Simulation summary

Formula, Space group, Case, Method, Remark, Result
gaseous GaMe(NH2), -, name: amido(methyl)gallium, B2GP-PLYP-D3(BJ)//ωB97X-D3(BJ), not checked against measurements, ionisation energy (vertical) 7.45 eV; IP_ad 6.24 eV; EA (vertical) 0.70 eV; adiabatic electron affinity (AEA) 1.12 eV; anion vertical electron detachment energy (VEDE) 1.41 eV
gaseous Pd(nacnac)2, -, "nacnac: N,N'-dimethyl-2,4-pentanediiminato", PBE0-D3(BJ), -, "R(Pd-N), central atom-ligand 2.040 Å; intrinsic atomic orbital charge on the central Pd 0.75 e; net atomic charge of the central palladium atom by Bader partitioning 0.79 e"
the gas-phase dissociative ionization e⁻ + GaMe2Cl → GaMe2 + Cl⁺ + 2 e⁻, -, -, B2GP-PLYP-D3(BJ)//ωB97X-D3(BJ), not checked against measurements, thermochemical threshold at 0 K 17.59 eV
α-cristobalite SiO2(101) with 4.9 single silanols per nm², -, "ordered monolayer of the silanetriol C12H25F3O3Si (O-H* + R-Si(OH)3 → O-Si(OH)2R* + H2O, R = 12,12,12-trifluorododecyl), 4.9 molecules per nm², 2 per cell", rev-vdW-DF2, this kind of calculation missed its lab check; such tilts were far too large; the silanes aren't cross-linked, average inclination of the tails to the substrate normal 29.5 deg
amorphous Al2O3 with 7.2 OH per nm², -, "reaction C4H4N* + H2 → pyrrole + H* at a full inhibitor layer of pyrrole (bound by pyrrole + OH* → C4H4N* + H2O; 2.7 per nm²), 1.11 nm² cell, gas at 10 Pa", transition-state theory on rev-vdW-DF2//r2SCAN+rVV10, r2SCAN+rVV10 missed its lab check on layers' densities and losses; a higher saddle may lie on the way; one patch of a glass that a learned potential made; the slab has a lower form, "common logarithm of the net per-site reaction rate in s⁻¹ at 150 °C, competition from other reactions ignored -18.4; common logarithm of the net per-site reaction rate in s⁻¹ at 250 °C, competition from other reactions ignored -14.4; common logarithm of the net per-site reaction rate in s⁻¹ at 350 °C, competition from other reactions ignored -11.7; common logarithm of the net per-site reaction rate in s⁻¹ at 450 °C, competition from other reactions ignored -9.8"
aqueous cleavage of the Si-N bond of Si(NH2)2(OH)-NHSiH3 (a cluster model of silicon nitride) by water (helped by NH4⁺), -, "with 3 extra explicit water molecules and 1 M etchant, via an associative route", ωB97M-V/SMD//B3LYP-D4, this method missed its lab check; the change with temperature is unreliable; ωB97M-V's Si-N barriers are far below those from measured etch rates, Gibbs free energy barrier at 80 °C (largest rise from the reactants or any preceding minimum) 53.4 kJ/mol; log10 of the per-bond transition state theory rate in s⁻¹ at 80 °C in 1 M etchant 5.0
gas-phase reaction BMe2F → BMe2 + F, -, -, a collision-limit estimate on r2SCAN-D4//PBE0-D3(BJ), not checked against measurements, log10 of an upper bound on the high-pressure rate constant in s⁻¹ at 200 °C -58.5; log10 of an upper bound on the high-pressure rate constant in s⁻¹ at 300 °C -45.2; log10 of an upper bound on the high-pressure rate constant in s⁻¹ at 400 °C -35.8
substitutional fluorine impurity (F_O) in amorphous In-Ga-Zn-O of composition In:Ga:Zn = 2:1:2, -, "nearest neighbors of the original O atom: Zn (1.88 Å), Ga (2.07 Å), In (2.16 Å), In (2.34 Å), EF = EC, vs. ½F2 and ½O2", HISS, a learned potential made the glass; not checked against measurements; one site in one model, ΔEf (charge +1) -0.83 eV; ΔEf (charge -1) -0.40 eV
dissociation of SiH2Br* into SiH2* and Br* on the Si-terminated TiSi(210) surface (lattice parameters b < c < a), -, -, RPBE//rev-vdW-DF2, not checked against measurements, reaction energy at infinite separation of the adsorbed species -0.16 eV
Si46N32C26H28 model of a-SiCN:H at 21 at% H, -, "one Cl2 molecule, min.-energy site, 1 cell, d(center–nearest atom) = 1.77 Å in pristine glass, min. contact d(Cl···H) = 1.93 Å", r2SCAN on r2SCAN+rVV10 geometries, "not checked against measurements; the glass is a bond-switching model; for the intact gas, which may also react with the glass", E(host + dissolved gas) − E(host) − E(free gas) 1.35 eV
Rh, Fm-3m, -, PBEsol + non-self-consistent spin-orbit coupling on rescaled r2SCAN geometries, not checked against measurements, bulk Sharvin conductance per unit area in the [10-1] direction at 300 K 2.28 ×10¹⁵ S/m²
CH2CHCH2 adsorbed on Mo(321), -, -, optB88-vdW//rev-vdW-DF2, the same calculation in rev-vdW-DF2 missed its lab check, "formation energy (reference species: CH4(g), H2(g)) 1.06 eV"
amorphous TiO2 surface with an OH density of 4.1 nm⁻², -, "tetrakis(dimethylamido)titanium adsorbed on a full inhibitor layer of aniline (bound by aniline + OH* → C6H6N* + H2O; 2.7 per nm²), 1.46 nm² periodic slab model", rev-vdW-DF2//r2SCAN+rVV10, not checked against measurements; it binds more strongly between the inhibitors; one patch of a glass that a learned potential made, molecular ΔE_ads (negative for binding) -1.03 eV
clean tungsten (110) surface, -, "reaction MoO2(acac)2 → C10H13MoO6* + H* (by C-H scission; MoO2(acac)2 = bis(acetylacetonato)dioxomolybdenum), 1.48 nm² periodic slab model", RPBE//r2SCAN+rVV10, r2SCAN+rVV10 missed its lab check on barriers; other bonds change too; the adsorbed molecule has a nearly broken bond, transition-state energy relative to the adsorbed state 0.15 eV
AlN, -, "Si substitutional on N, spin magnetic moments of 2 and 1 μB in charge states +1 and 0, respectively", r2SCAN + one-dimensional multiphonon theory with HSE06 coupling, "from an extrapolated curve; other routes probably dominate; depends on where the coupling is taken; such values missed their lab check badly, and real capture can be far faster", "hole trapping cross-section at 300 K, direct multiphonon mechanism, trap charge 0 before capture 2.3e-19 cm²"
InGaZnO4 (amorphous), -, "O atom (neighbours Zn at 1.95 Å (which has 4 O), Zn at 2.04 Å (4 O), In at 2.13 Å (5 O), In at 2.38 Å (6 O); 2.61 Å from the defect) at interstitial H (charge 0; as H on metal; nearest metals Zn at 1.7 Å, In at 1.9 Å, Ga at 2.8 Å, Zn at 2.8 Å and In at 2.9 Å)", r²SCAN, a learned potential made the glass; the structure isn't a minimum in HSE06; this form is never the stable one in HSE06, s-channel spin population in the atom's projector augmented-wave sphere 0.002 electrons; np↑ − np↓ within the atomic PAW sphere 0.061 electrons
β-Si3N4(0001) with 6.0 NH2 and 6.0 NH per nm², -, "etch step (*N)2(*NH)GeF + HF(g) → (*N)2GeF2···*NH2 (HF adding across the Ge-N back bond (to *NH); Ge in place of the reacting Si atom), 1.50 nm² cell", RPBE//r2SCAN+rVV10, r2SCAN+rVV10 missed its lab check on barriers; a higher saddle may lie on the way, ΔE‡ relative to the adsorbed reactants 1.33 eV; E(TS) − E(separated reactants) 0.84 eV; Ea (reverse) 0.39 eV
4H-SiC (P63mc) with Al on 1.56% of the Si sites (7.6×10²⁰ cm⁻³), -, "periodic array of neutral dopants, site beside 4 C (hexagonal), at the undoped r2SCAN lattice, site symmetry 3m, no spin-orbit coupling", TASK on r2SCAN geometries, "not checked against measurements; another form is close in energy, and other methods may prefer it", free-hole-to-acceptor ratio p/NA 1
polar orthorhombic ZrO2 with C substituting for 6.25% of the cations, -, "σ = 0, Zr30C2O64 SQS (one configuration), monodomain, direction 1 = longest axis, direction 3 = +P defined from the fluorite structure", r2SCAN+rVV10, not checked against measurements, piezoelectric tensor component e33 -0.86 C/m2; piezoelectric tensor component e31 -1.24 C/m2; piezoelectric tensor component e32 -1.32 C/m2; piezoelectric tensor component e15 -0.18 C/m2; piezoelectric tensor component e24 0.57 C/m2
amorphous HfO2/amorphous In3GaZn2O8 heterostructure, -, Ga atom (bonded to 4 O at 1.79 to 1.95 Å; 6.1 Å from the defect's centre; 1.1 Å into the amorphous In3GaZn2O8 from the interface) at an O vacancy with added H (charge +3; 0.3 Å into the amorphous HfO2 from the interface) in a stack, PBEsol ΔSCF on HSE06 geometries, atoms' shifts narrowly missed their lab check; one small model of the interface; includes a wider rearrangement of the stack; atoms move off their sites; the passivant doesn't stay bonded at the defect, "Ga 2p BE shift vs. the same atom without the defect 0.46 eV; Ga 2p ΔBE, initial-state part (with defect minus without, same atom) 0.52 eV; Ga 2p chemical shift due to final-state effects, relative to the same atom in the defect-free system -0.06 eV"
Cl substituting for Si at the Σ5 (310)[001] symmetric tilt grain boundary in fluorite NiSi2, -, 0.92 nm² per solute atom, RPBE, not checked against measurements; the fracture surfaces are metastable; the cut leaves faces that lie above the crystal's plain ones, "solute-induced change in the work of separation per solute atom in the Rice-Wang model, lowest-energy site on either fracture surface (negative = embrittling) -2.33 eV"
"interfacial Ti in the Ir(111)/SiO2(0001) coincidence interface (crystalline SiO2, α-quartz structure, O-terminated)", -, "site of lowest segregation energy, one solute atom per 0.83 nm², near-coincidence match of 13:4 surface cells, in-plane rotation 13.9°, misfit accommodated by straining SiO2 -0.4% and -0.4%", r²SCAN, "an idealized interface, with no sites tried inside the SiO2; the partner has distorted", shortest Ti-O distance from the solute 1.88 Å; shortest Ti-Ir distance from the solute 2.41 Å; Bader charge of solute Ti 2.03 e; Ti solute Voronoi volume 11.3 Å^3
gaseous [Nb(OH)5]2, -, -, PBE0-D3(BJ), -, "closest Nb-O separation between the central atom and its ligands 1.876 Å; d_max(Nb-O), center to ligand 2.245 Å; intrinsic atomic orbital charge on the central Nb 1.89 e; net atomic charge of the central niobium atom by Bader partitioning 2.94 e; distance between the two central atoms 3.458 Å"
gas-phase dissociative ionization e⁻ + Mn(EtCp) → Mn + EtCp⁺ + 2 e⁻, -, -, CCSD(T)//ωB97X-D3(BJ), not checked against measurements; a ground state's spin is unsure, thermochemical threshold at 0 K 10.51 eV